Computed values

crystal; case; method; remark; result
amorphous InGaZnO₄ with 6.9 OH/nm²; band of the Ga-O stretch of OH bonded to Ga (one mode per cell) at the reacting site before the step O-AlCl2* + H2O → O-AlCl(OH)* + HCl (earlier: AlCl3 monomer binds at O-H and loses Cl as HCl), in-plane cell area of 1.2 nm²; rev-vdW-DF2; one small patch, and a learned potential made the glass; mean bond distance of the stretching bonds 1.833 Å
aqueous silicon–hydrogen bond oxidation in the Si(GeH₃)₃–H cluster model of SiGe with ClO⁻ as the oxidizing agent; 1 M etchant, +3 explicit H2O, multi-step oxidation; ωB97M-V/SMD//B3LYP-D4; this method missed its lab check; "electronic energy of the pre-reaction complex with respect to the separated reactants -29.0 kJ mol⁻¹; Eel(TS1, Si-O formation) − Eel(separated reactants) -20.0 kJ mol⁻¹; Eel(adduct intermediate) − Eel(separated reactants) -21.5 kJ mol⁻¹; electronic energy of the second transition state relative to the separated reactants (H-O forms, Si-H breaks and O-Cl breaks) 41.3 kJ/mol; ΔE_elec of the product complex vs. separated reactants -439.8 kJ mol⁻¹"